First-principles data

Q: What does DFT (r2SCAN) give for CoFe4Ni (C2/m)?
A: The magnetisation μ0M is 2.37 T and the Fermi-level spin polarization is -64 %.

Task: estimate the r2SCAN+U result for CaCu3Mn2O12Ru2 (C2/m).
Answer: magnetisation μ0M 0.29 T and Fermi-level spin polarization 100 %